Li3MgGeP3 in Cc, (101) surface
functional: DFT-r2SCAN
surface energy: 0.7 J/m²